We ran transition-state theory on rev-vdW-DF2//r2SCAN+rVV10 on the reaction O-H* + ZrCl4 → O-ZrCl3* + HCl (first ligand exchange) on hydroxylated α-Al2O3(0001), with 5.1 terminal OH and 5.1 bridging OH per nm² (1.37 nm² supercell) (remark: r2SCAN+rVV10 missed its lab check on barriers; other bonds change too; the products lie above the transition state) and found that its log_10 k(100 °C) for barrier crossing by the adsorbed reactant (k in s⁻¹) is -2.6, its log_10 k(200 °C) for barrier crossing by the adsorbed reactant (k in s⁻¹) is 0.5, its log_10 k(300 °C) for barrier crossing by the adsorbed reactant (k in s⁻¹) is 2.4 and its log_10 k(400 °C) for barrier crossing by the adsorbed reactant (k in s⁻¹) is 3.8.
We ran transition-state theory on HSE06-D3(BJ)//r2SCAN+rVV10 with a ωB97M-V cluster correction on the reaction O-H* + SiMe4 → O-SiMe3* + CH4 (first ligand exchange) on (101) surface of α-cristobalite SiO2 with 4.9 Q³ silanols per nm² (1.63 nm² supercell) (remark: r2SCAN+rVV10 missed its lab check on barriers) and found that its log_10 k(300 °C) for barrier crossing by the adsorbed reactant (k in s⁻¹) is -5.3 and its log_10 k(400 °C) for barrier crossing by the adsorbed reactant (k in s⁻¹) is -2.9.
When the reaction Te (adatom) + Si (top layer) → Te (top layer) + Si (adatom) (an adatom's exchange into the top layer) on clean Si0.75Ge0.25(001)-2×1, strained to the lattice of Si (−1.0%) (2.36 nm² cell) is calculated with transition-state theory on r2SCAN+rVV10 (remark: not checked against measurements; a bare dimer is flat rather than buckled in some state; one random arrangement of the alloy), the log₁₀ of the first-order rate constant for crossing the barrier from an intermediate, in s⁻¹, at 400 °C is -1.7, the log₁₀ of the first-order rate constant for crossing the barrier from an intermediate, in s⁻¹, at 600 °C is 1.7, the log₁₀ of the first-order rate constant for crossing the barrier from an intermediate, in s⁻¹, at 800 °C is 3.8 and the log₁₀ of the first-order rate constant for crossing the barrier from an intermediate, in s⁻¹, at 1000 °C is 5.3.
When the reaction H* + H* → H2(g) (recombinative desorption) at the two atoms of the upper terrace's last dimer (Si-H and Ge-H) on H-covered Si(001)-2×1 with rebonded SB steps (4.73 nm² cell) is calculated with transition-state theory on RPBE//r2SCAN+rVV10 (remark: r2SCAN+rVV10 missed its lab check on barriers), the log k (base 10, s⁻¹), 400 °C is -1.1, the log k (base 10, s⁻¹), 600 °C is 2.3, the log k (base 10, s⁻¹), 800 °C is 4.4 and the log k (base 10, s⁻¹), 1000 °C is 5.9.
When the reaction Si-H* + Zr(MeCp)2Me(OMe) → Si-Zr(MeCp)2(OMe)* + CH4 (ligand exchange on a hydrogen-ended surface) on H-terminated Si(100)-(2×1) with one H per dimer atom (1.18 nm² supercell) is calculated with transition-state theory on HSE06-D3(BJ)//r2SCAN+rVV10 (remark: not checked against measurements; crowded by its periodic images), the log_10 k(100 °C) for barrier crossing by the adsorbed reactant (k in s⁻¹) is -3.6, the log_10 k(200 °C) for barrier crossing by the adsorbed reactant (k in s⁻¹) is -0.2, the log_10 k(300 °C) for barrier crossing by the adsorbed reactant (k in s⁻¹) is 2.1 and the log_10 k(400 °C) for barrier crossing by the adsorbed reactant (k in s⁻¹) is 3.7.
When the reaction O-H* + GaCl3 → O-GaCl2* + HCl (first ligand exchange) on monoclinic HfO2(-111) bearing 2.3 terminal OH and 2.3 bridging OH per nm² (hydroxylated) (1.31 nm² supercell) is calculated with transition-state theory on HSE06-D3(BJ)//r2SCAN+rVV10 (remark: r2SCAN+rVV10 missed its lab check on barriers; a higher saddle may lie on the way; the products lie above the transition state), the log_10 k(100 °C) for barrier crossing by the adsorbed reactant (k in s⁻¹) is -5.1, the log_10 k(200 °C) for barrier crossing by the adsorbed reactant (k in s⁻¹) is -1.4, the log_10 k(300 °C) for barrier crossing by the adsorbed reactant (k in s⁻¹) is 1.0 and the log_10 k(400 °C) for barrier crossing by the adsorbed reactant (k in s⁻¹) is 2.6.
When the reaction WF5* → WF4* + F* (further dissociation; following WF6 → WF5* + F*; the grafted W is bonded to three Rh of the surface) on Rh(111) clean surface (0.99 nm² surface cell) is calculated with transition-state theory on r2SCAN+rVV10 (remark: not checked against measurements; r2SCAN+rVV10's magnetism here may be an artefact), the log k (base 10, s⁻¹), 100 °C is 7.2, the log k (base 10, s⁻¹), 200 °C is 8.4, the log k (base 10, s⁻¹), 300 °C is 9.2 and the log k (base 10, s⁻¹), 400 °C is 9.7.
We ran transition-state theory on HSE06-D3(BJ)//r2SCAN+rVV10 on the ligand transfer Cl* + Zn(C2H5)2 → C2H5* + ZnCl(C2H5), which hands C2H5 to a top Zn atom (originally bonded to 4 Cl) on exposed (100) plane of delta-phase ZnCl2 (1.82 nm² surface cell) (remark: r2SCAN+rVV10 missed its lab check on barriers; a lower path may exist; the products lie above the transition state; the saddle may be that of another motion) and found that its base-10 logarithm of the forward rate constant in s⁻¹ at 150 °C, with the adsorbed state as the initial state is 2.7, its base-10 logarithm of the forward rate constant in s⁻¹ at 250 °C, with the adsorbed state as the initial state is 4.5 and its base-10 logarithm of the forward rate constant in s⁻¹ at 350 °C, with the adsorbed state as the initial state is 5.7.
We ran transition-state theory on HSE06-D3(BJ)//r2SCAN+rVV10 with a ωB97M-V cluster correction on the etch step (*N)2(*NH)Si(OH) + HF(g) + HF(g) → (*N)(*NH)SiF(OH) + *NH + HF(g) (HF breaking the Si-N back bond (to *N), with a second HF as the proton's relay) on (0001)-oriented β-Si3N4 covered by OH and NH species at respective areal densities of 6.0 and 6.0 per nm² (1.50 nm² surface cell) (remark: r2SCAN+rVV10 missed its lab check on barriers; a higher saddle may lie on the way; the saddle may be that of another motion; the surface is metastable, as it has a lower form) and found that its log10 of the forward rate constant (s⁻¹) at 25 °C, starting from the adsorbed reactant is -10.3, its log10 of the forward rate constant (s⁻¹) at 250 °C, starting from the adsorbed reactant is -0.6 and its log10 of the forward rate constant (s⁻¹) at 600 °C, starting from the adsorbed reactant is 4.6.
We ran transition-state theory on rev-vdW-DF2//r2SCAN+rVV10 on the reaction O-H* + Y(MeCp)3 → O-Y(MeCp)2* + MeCpH (first ligand exchange) on hydroxylated bixbyite Y2O3(111), with 3.1 bridging OH per nm² (1.94 nm² cell) (remark: r2SCAN+rVV10 missed its lab check on barriers; a higher saddle may lie on the way; the products lie above the transition state) and found that its base-10 logarithm of the rate constant (s⁻¹) at 100 °C, with the adsorbed state as the initial state is 2.1, its base-10 logarithm of the rate constant (s⁻¹) at 200 °C, with the adsorbed state as the initial state is 4.4, its base-10 logarithm of the rate constant (s⁻¹) at 300 °C, with the adsorbed state as the initial state is 5.9 and its base-10 logarithm of the rate constant (s⁻¹) at 400 °C, with the adsorbed state as the initial state is 7.0.
When the etch step (*Ge)Ge(OH)3 + H2O(g) + NH3(g) → *GeH + Ge(OH)4(g) + NH3(g) (H2O breaking the last Ge-Ge back bond, with NH3 as the proton's relay; once the site has reacted with 2 H2O) on H-terminated Ge(100)-(2×1) (one H per dimer atom) (1.28 nm² surface cell) is calculated with transition-state theory on HSE06-D3(BJ)//r2SCAN+rVV10 (remark: r2SCAN+rVV10 missed its lab check on barriers; the products lie above the transition state), the log10 of the forward rate constant (s⁻¹) at 25 °C, starting from the adsorbed reactant is -1.5, the log10 of the forward rate constant (s⁻¹) at 250 °C, starting from the adsorbed reactant is 5.2 and the log10 of the forward rate constant (s⁻¹) at 600 °C, starting from the adsorbed reactant is 8.8.
When the reaction C2H5* → H* + C2H4(g) (β-hydride elimination; the group's β H atom goes to the In atom that bore the alkyl) at two neighbouring top atoms (In-C2H5 and In-H) on H-terminated InN(0001) apart from the reaction site (H adatoms at 0.75 per surface atom, 1.30 nm² cell) is calculated with transition-state theory on HSE06-D3(BJ)//r2SCAN+rVV10 (remark: not checked against measurements; the products lie above the transition state), the log k (base 10, s⁻¹), 400 °C is 4.3, the log k (base 10, s⁻¹), 550 °C is 5.8 and the log k (base 10, s⁻¹), 700 °C is 6.9.
When the reaction F* + H* → HF(g) (recombinative desorption) at two neighbouring top atoms (C-F and C-H) on otherwise H-terminated 4H-SiC(000-1) (0.98 nm² supercell) is calculated with transition-state theory on r2SCAN+rVV10 (remark: this method missed its lab check on barriers; a spin crossing wasn't calculated), the log10 of the first-order rate constant for barrier crossing in 1/s at 1100 °C is 4.3, the log10 of the first-order rate constant for barrier crossing in 1/s at 1350 °C is 6.0 and the log10 of the first-order rate constant for barrier crossing in 1/s at 1600 °C is 7.2.
We ran transition-state theory on rev-vdW-DF2//r2SCAN+rVV10 on the reaction OH* + tBuOH → OtBu* + H2O (surface group's replacement) on hydroxylated β-Ga2O3(010) with a terminal-OH coverage of 5.8 per nm² and a bridging-OH coverage of 5.8 per nm² (1.37 nm² surface cell) (remark: not checked against measurements; the barrier may be largely the molecule's release from another site) and found that its base-10 logarithm of the rate constant (s⁻¹) at 100 °C, with the adsorbed state as the initial state is 2.7, its base-10 logarithm of the rate constant (s⁻¹) at 200 °C, with the adsorbed state as the initial state is 4.8, its base-10 logarithm of the rate constant (s⁻¹) at 300 °C, with the adsorbed state as the initial state is 6.1 and its base-10 logarithm of the rate constant (s⁻¹) at 400 °C, with the adsorbed state as the initial state is 7.1.
When the reaction O-H* + AlCl3 → O-AlCl2* + HCl (first ligand exchange) on hydroxylated wurtzite ZnO(10-10), with 3.0 terminal OH, 3.0 bridging OH and 3.0 H2O per nm² (1.34 nm² cell) is calculated with transition-state theory on rev-vdW-DF2//r2SCAN+rVV10 (remark: r2SCAN+rVV10 missed its lab check on barriers; other bonds change too; the products lie above the transition state), the log₁₀ of the first-order rate constant for crossing the barrier from an intermediate, in s⁻¹, at 100 °C is 6.5, the log₁₀ of the first-order rate constant for crossing the barrier from an intermediate, in s⁻¹, at 200 °C is 8.0, the log₁₀ of the first-order rate constant for crossing the barrier from an intermediate, in s⁻¹, at 300 °C is 9.0 and the log₁₀ of the first-order rate constant for crossing the barrier from an intermediate, in s⁻¹, at 400 °C is 9.7.
When the reaction Ga(C2H5)2* → GaC2H5* + H* + C2H4(g) (β-hydride elimination; the group's β H atom goes to a surface Ga atom that is three or more bonds from its site) at two bonded surface atoms (Ga-H and Sb-Ga(C2H5)2) on GaSb (110) surface, otherwise clean (1.58 nm² surface cell) is calculated with transition-state theory on rev-vdW-DF2//r2SCAN+rVV10 (remark: not checked against measurements; the products lie above the transition state), the log k (base 10, s⁻¹), 400 °C is 4.1, the log k (base 10, s⁻¹), 550 °C is 5.7 and the log k (base 10, s⁻¹), 700 °C is 6.8.
When the reaction C2H5* + H* → C2H6(g) (recombinative desorption) at two top atoms that face each other across a trough (In-C2H5 and Sb-H) on InSb (110) surface, otherwise clean (1.80 nm² surface cell) is calculated with transition-state theory on RPBE//r2SCAN+rVV10 (remark: r2SCAN+rVV10 missed its lab check on barriers), the log k (base 10, s⁻¹), 300 °C is 4.9, the log k (base 10, s⁻¹), 400 °C is 6.0 and the log k (base 10, s⁻¹), 500 °C is 6.8.
When the reaction SiH3(NiPr2) → SiH3* + NiPr2* (dissociative adsorption) on InP(110) surface without adsorbates (1.47 nm² surface cell) is calculated with transition-state theory on r2SCAN+rVV10 (remark: this method missed its lab check on barriers; a lower path may exist), the base-10 logarithm of the rate constant (s⁻¹) at 100 °C, with the adsorbed state as the initial state is -3.0, the base-10 logarithm of the rate constant (s⁻¹) at 200 °C, with the adsorbed state as the initial state is 0.2, the base-10 logarithm of the rate constant (s⁻¹) at 300 °C, with the adsorbed state as the initial state is 2.4 and the base-10 logarithm of the rate constant (s⁻¹) at 400 °C, with the adsorbed state as the initial state is 3.9.
When the reaction O-H* + AlEt3 → O-AlEt2* + C2H6 (first ligand exchange) on hydroxylated hexagonal La2O3(0001), with 10.0 OH per nm² (1.20 nm² cell) is calculated with transition-state theory on RPBE//r2SCAN+rVV10 (remark: r2SCAN+rVV10 missed its lab check on barriers), the base-10 logarithm of the rate constant (s⁻¹) at 100 °C, with the adsorbed state as the initial state is 2.0, the base-10 logarithm of the rate constant (s⁻¹) at 200 °C, with the adsorbed state as the initial state is 4.2, the base-10 logarithm of the rate constant (s⁻¹) at 300 °C, with the adsorbed state as the initial state is 5.6 and the base-10 logarithm of the rate constant (s⁻¹) at 400 °C, with the adsorbed state as the initial state is 6.5.
When the reaction OH* + tBuOH → OtBu* + H2O (surface group's replacement) on OH-terminated anatase TiO2(001) with 4.7 terminal OH groups per nm² (1.28 nm² surface cell) is calculated with transition-state theory on HSE06-D3(BJ)//r2SCAN+rVV10 (remark: not checked against measurements; the products lie above the transition state), the base-10 logarithm of the rate constant (s⁻¹) at 100 °C, with the adsorbed state as the initial state is 7.9, the base-10 logarithm of the rate constant (s⁻¹) at 200 °C, with the adsorbed state as the initial state is 9.0, the base-10 logarithm of the rate constant (s⁻¹) at 300 °C, with the adsorbed state as the initial state is 9.7 and the base-10 logarithm of the rate constant (s⁻¹) at 400 °C, with the adsorbed state as the initial state is 10.2.
When the reaction OH* + EtSH → SEt* + H2O (surface group's replacement) on a-InGaZnO4 (6.9 OH/nm²) (1.16 nm² supercell) is calculated with transition-state theory on r2SCAN+rVV10 (remark: not checked against measurements; one patch of a glass that a learned potential made), the log_10 k(100 °C) for barrier crossing by the adsorbed reactant (k in s⁻¹) is 10.3, the log_10 k(200 °C) for barrier crossing by the adsorbed reactant (k in s⁻¹) is 10.7, the log_10 k(300 °C) for barrier crossing by the adsorbed reactant (k in s⁻¹) is 11.0 and the log_10 k(400 °C) for barrier crossing by the adsorbed reactant (k in s⁻¹) is 11.2.
We ran transition-state theory on HSE06-D3(BJ)//r2SCAN+rVV10 on the reaction CH3* + H* → CH4(g) (recombinative desorption) at two top atoms that face each other across a trough (Ge-CH3 and Sn-H) on H-terminated Ge(110) except at the reaction site (1.36 nm² surface cell) (remark: r2SCAN+rVV10 missed its lab check on barriers) and found that its log10 of the rate coefficient in s⁻¹ for crossing the barrier from the path's starting point at 300 °C is -6.2, its log10 of the rate coefficient in s⁻¹ for crossing the barrier from the path's starting point at 400 °C is -3.4 and its log10 of the rate coefficient in s⁻¹ for crossing the barrier from the path's starting point at 500 °C is -1.2.
We ran transition-state theory on HSE06-D3(BJ)//r2SCAN+rVV10 on the reaction AsH2C(CH3)3(g) + Cl* → AsHC(CH3)3* + HCl(g) (exchange with a surface group; the molecule's H atom bonds to the surface group's Cl atom, and the rest of the molecule stays on the surface) at a surface Ga atom on GaAs(111)A-2×2, otherwise clean (neighbouring As site occupied by H, cell area 1.66 nm²) (remark: not checked against measurements; the barrier may be largely the molecule's release from another site; the products lie above the transition state) and found that its base-10 logarithm of the rate constant (s⁻¹) at 400 °C, with the adsorbed state as the initial state is 1.1, its base-10 logarithm of the rate constant (s⁻¹) at 550 °C, with the adsorbed state as the initial state is 3.3 and its base-10 logarithm of the rate constant (s⁻¹) at 700 °C, with the adsorbed state as the initial state is 4.9.
When the reaction NH2* → NH* + H* (ligand's decomposition on a metal; following NH3 → NH2* + H) on Cu(111) clean surface (0.88 nm² surface cell) is calculated with transition-state theory on rev-vdW-DF2//r2SCAN+rVV10 (remark: not checked against measurements), the log k (base 10, s⁻¹), 100 °C is -4.0, the log k (base 10, s⁻¹), 200 °C is -0.4, the log k (base 10, s⁻¹), 300 °C is 1.9 and the log k (base 10, s⁻¹), 400 °C is 3.6.
When the reaction N-TiI3* + NH3 → N-TiI2(NH2)* + HI (co-reactant's ligand exchange; following N-H* + TiI4 → N-TiI3* + HI; the grafted Ti is bonded to one N and two NH of the surface) on TiN(111) capped by a complete NH layer occupying the next N layer's sites (0.93 nm² surface cell) is calculated with transition-state theory on rev-vdW-DF2//r2SCAN+rVV10 (remark: r2SCAN+rVV10 missed its lab check on barriers; a higher saddle may lie on the way; the products lie above the transition state; the reference surface isn't in its lowest form), the base-10 logarithm of the rate constant (s⁻¹) at 300 °C, with the adsorbed state as the initial state is -1.7 and the base-10 logarithm of the rate constant (s⁻¹) at 400 °C, with the adsorbed state as the initial state is 0.4.
We ran transition-state theory on RPBE//r2SCAN+rVV10 on the reaction SiH3* → SiH2* + H* (decomposition of an adsorbed fragment; the group's H moves to a surface Ga atom that is two bonds from its site, and its Si atom bonds to a surface P atom that is three or more bonds from its site) at two bonded surface atoms (Ga-SiH3 and P-H) on (110) surface of GaP, otherwise clean (1.25 nm² supercell) (remark: r2SCAN+rVV10 missed its lab check on barriers) and found that its log10 of the first-order rate constant for barrier crossing in 1/s at 400 °C is 4.7, its log10 of the first-order rate constant for barrier crossing in 1/s at 550 °C is 5.9 and its log10 of the first-order rate constant for barrier crossing in 1/s at 700 °C is 6.8.
We ran transition-state theory on rev-vdW-DF2//r2SCAN+rVV10 on the reaction N-TaCl4* + H → N-TaCl3* + HCl (ligand's removal by a hydrogen atom; following N-H* + TaCl5 → N-TaCl4* + HCl; the grafted Ta is bonded to one N of the surface) on θ-phase TaN(0001) with one monolayer of NH occupying the lattice sites of the next N layer (0.89 nm² surface cell) (remark: not checked against measurements; its electronic state is in doubt) and found that its base-10 logarithm of the rate constant (s⁻¹) at 100 °C, with the adsorbed state as the initial state is 11.3 and its base-10 logarithm of the rate constant (s⁻¹) at 200 °C, with the adsorbed state as the initial state is 11.5.
When the reaction Ga(C2H5)3(g) + NH2* → NH(Ga(C2H5)2)* + C2H6(g) (exchange with a surface group; the two bonds swap partners) at a surface Al atom on AlN (10-10) surface, otherwise clean (neighbouring N site occupied by H, cell area 1.23 nm²) is calculated with transition-state theory on HSE06-D3(BJ)//r2SCAN+rVV10 (remark: not checked against measurements; crowded by its periodic images), the base-10 logarithm of the rate constant (s⁻¹) at 1100 °C, with the adsorbed state as the initial state is 6.8, the base-10 logarithm of the rate constant (s⁻¹) at 1350 °C, with the adsorbed state as the initial state is 7.8 and the base-10 logarithm of the rate constant (s⁻¹) at 1600 °C, with the adsorbed state as the initial state is 8.5.